Calculated properties

Ru(ads) on Ru(0001) (O precoverage: 9.8 atoms per nm²), periodic surface cell of 1.02 square nanometres / rev-vdW-DF2 (remark: this method missed its lab check on clean surfaces; the layer rearranges into a higher form than its reference, and a lower one may exist) / formation energy with respect to Ru(s) 2.04 eV / ΔE$_{ads}$ relative to the clean surface (positive = weaker adsorption) 0.70 eV
interstitial O in amorphous InGaZnO4, mean over 3 sites with 2 In + 1 Ga + 1 Zn around the defect's anion, Fermi level at the conduction band minimum, against ½O2 / DFT-HSE06 (remark: a learned potential made the glass; not checked against measurements, and a related check on crystals missed) / charged-state formation energy (q = -2) -1.12 eV
Ir(111) with adsorbed CH$_{3}$CNCH / rev-vdW-DF2 (remark: this method missed its lab check) / formation energy referenced to gas-phase CH$_{4}$, NH$_{3}$ and H$_{2}$ 3.08 eV
SiBr3 adsorbed on Mo(111) / optB88-vdW//rev-vdW-DF2 (remark: the same calculation in rev-vdW-DF2 missed its lab check) / formation energy referenced to gas-phase HBr, SiH$_{4}$ and H$_{2}$ -5.41 eV
Rh(211) with adsorbed CHOH / rev-vdW-DF2 (remark: this method missed its lab check; some starts fell apart, so it may be short-lived) / formation energy referenced to gas-phase CH$_{4}$, H$_{2}$O and H$_{2}$ 0.75 eV